DFT results

MgZn3O4 [Cm] was studied in PBE+D3, where its directional harmonic mean hole mass ⟨1/mh*⟩⁻¹ equals 0.642 m0.
YScAlN3 [P3m1] (-2.4% uniaxial strain along [1-100]) was studied in LDA (remark: without LO-TO splitting), where its highest optical phonon frequency at Γ equals 684 cm⁻¹.